DFT results

Task: estimate the r²SCAN-D4//ωB97X-D3(BJ) result for the dissociation of an isolated PO2Cl molecule into PO2 and Cl⁻ upon capture of a free electron (remark: not checked against measurements).
Answer: thermochemical threshold at 0 K -0.14 eV

Task: estimate the ωB97M-V//ωB97X-D3(BJ) result for the gas-phase dissociative electron attachment e⁻ + Ga(OMe)3 → Ga(OMe)2 + OCH3⁻ (remark: not checked against measurements).
Answer: thermochemical threshold at 0 K 2.18 eV

Q: What does r²SCAN-D4//ωB97X-D3(BJ) give for the gas-phase ion-pair formation e⁻ + BCl2(OiPr) → BCl(OiPr)⁺ + Cl⁻ + e⁻ (remark: not checked against measurements)?
A: The thermochemical threshold at 0 K is 7.84 eV.

Task: estimate the r²SCAN-D4//ωB97X-D3(BJ) result for the gas-phase dissociative ionization e⁻ + HfF4(NHMe2) → HfF3(NHMe2)⁺ + F + 2 e⁻ (remark: not checked against measurements).
Answer: thermochemical threshold at 0 K 12.50 eV

Task: estimate the B2GP-PLYP-D3(BJ)//ωB97X-D3(BJ) result for the gas-phase dissociative ionization e⁻ + Ta(NEt2) → Ta⁺ + NEt2 + 2 e⁻ (remark: not checked against measurements; spin-contaminated; an atom's spin-orbit lowering may be too small).
Answer: thermochemical threshold at 0 K 11.21 eV

Q: What does CCSD(T)//ωB97X-D3(BJ) give for the gas-phase dissociative ionization e⁻ + HfCp(OH) → Hf(OH) + Cp⁺ + 2 e⁻ (remark: not checked against measurements)?
A: The thermochemical threshold at 0 K is 12.66 eV.

Task: estimate the PBE0-D3(BJ)//ωB97X-D3(BJ) result for the gas-phase dissociative ionization e⁻ + c-C6H12 → C6H11 (SMILES [CH]1CCCCC1) + H⁺ + 2 e⁻ (parent molecule: cyclohexane).
Answer: thermochemical threshold at 0 K 17.64 eV

Task: estimate the ωB97M-V//ωB97X-D3(BJ) result for the gas-phase dissociative electron attachment e⁻ + TeMe(NCO) → Te(NCO)⁻ + CH3 (remark: not checked against measurements).
Answer: thermochemical threshold at 0 K -0.23 eV

Task: estimate the CCSD(T)//ωB97X-D3(BJ) result for the gas-phase dissociative electron attachment e⁻ + AlH3(NEtMe2) → AlH2(NEtMe2)⁻ + H (remark: not checked against measurements).
Answer: thermochemical threshold at 0 K 3.47 eV

Q: What does ωB97M-V//ωB97X-D3(BJ) give for the gas-phase dissociative ionization e⁻ + MoOCl(OiPr) → MoCl(OiPr)⁺ + O + 2 e⁻ (remark: not checked against measurements)?
A: The thermochemical threshold at 0 K is 13.88 eV.

Q: What does PBE0-D3(BJ)//ωB97X-D3(BJ) give for the gas-phase dissociative ionization e⁻ + WO2(NMe2)2 → WO(NMe2)2⁺ + O + 2 e⁻ (remark: not checked against measurements)?
A: The thermochemical threshold at 0 K is 13.35 eV.

Q: What does B2GP-PLYP-D3(BJ)//ωB97X-D3(BJ) give for GaFI⁺ formation from gas-phase GaFI2 (e⁻ + GaFI2 → GaFI⁺ + I + 2e⁻) (remark: not checked against measurements)?
A: The thermochemical threshold at 0 K is 10.93 eV.

Q: What does CCSD(T)//ωB97X-D3(BJ) give for the gas-phase dissociative ionization e⁻ + InMe3 → InMe2⁺ + CH3 + 2 e⁻ (remark: not checked against measurements)?
A: The thermochemical threshold at 0 K is 8.57 eV.

Q: What does ωB97M-V//ωB97X-D3(BJ) give for the gas-phase dissociative ionization e⁻ + IrCp(CO)(OH2) → IrCp(CO)⁺ + H2O + 2 e⁻ (remark: not checked against measurements)?
A: The thermochemical threshold at 0 K is 7.72 eV.

Task: estimate the r²SCAN-D4//ωB97X-D3(BJ) result for the gas-phase ion-pair formation e⁻ + CrO2Cl(NH2) → CrOCl(NH2)⁺ + O⁻ + e⁻ (remark: not checked against measurements; the double hybrid and the other functionals disagree).
Answer: thermochemical threshold at 0 K 12.45 eV

Q: What does r²SCAN-D4//ωB97X-D3(BJ) give for the gas-phase dissociative electron attachment e⁻ + Ti(C5Me5)(OMe)2 → Ti(C5Me5)(OMe) + OCH3⁻ (remark: not checked against measurements)?
A: The thermochemical threshold at 0 K is 3.06 eV.

Q: What does PBE0-D3(BJ)//ωB97X-D3(BJ) give for the dissociative attachment of a free electron to ReO2(NH2) (gas phase, products ReO(NH2)⁻ and O) (remark: not checked against measurements; a ground state's spin is unsure)?
A: The thermochemical threshold at 0 K is 5.76 eV.

Q: What does ωB97M-V//ωB97X-D3(BJ) give for the gas-phase ion-pair formation e⁻ + MnCl(CO)3 → Mn(CO)3⁺ + Cl⁻ + e⁻ (remark: not checked against measurements)?
A: The thermochemical threshold at 0 K is 6.86 eV.

Task: estimate the ωB97M-V//ωB97X-D3(BJ) result for the gas-phase ion-pair formation e⁻ + WF5 → WF4⁺ + F⁻ + e⁻ (remark: not checked against measurements).
Answer: thermochemical threshold at 0 K 10.32 eV

Task: estimate the B2GP-PLYP-D3(BJ)//ωB97X-D3(BJ) result for the gas-phase ion-pair formation e⁻ + CoH(chd) → CoH⁻ + chd⁺ + e⁻ (chd: 1,3-cyclohexadiene) (remark: not checked against measurements; spin-contaminated; a ground state's spin is unsure).
Answer: thermochemical threshold at 0 K 9.13 eV

Q: What does r²SCAN-D4//ωB97X-D3(BJ) give for the electron-induced heterolytic dissociation Ru(CO)3(NH3) → Ru(CO)2(NH3)⁻ + CO⁺ in the gas phase (remark: not checked against measurements)?
A: The thermochemical threshold at 0 K is 14.98 eV.

Q: What does r²SCAN-D4//ωB97X-D3(BJ) give for the dipolar dissociation (DD) channel e⁻ + CF3CHF → F⁻ + [C2HF3]⁺ + e⁻ (gas phase) (parent molecule: 1,2,2,2-tetrafluoroethyl radical) (remark: not checked against measurements)?
A: The thermochemical threshold at 0 K is 9.46 eV.

Q: What does r²SCAN-D4//ωB97X-D3(BJ) give for the dipolar dissociation (DD) channel e⁻ + CoBr2 → Br⁻ + [CoBr]⁺ + e⁻ (gas phase) (remark: not checked against measurements; an electronic state is unsure)?
A: The thermochemical threshold at 0 K is 8.90 eV.

Q: What does r²SCAN-D4//ωB97X-D3(BJ) give for the gas-phase dissociative ionization e⁻ + SnF(NH2) → Sn(NH2) + F⁺ + 2 e⁻ (remark: not checked against measurements)?
A: The thermochemical threshold at 0 K is 22.77 eV.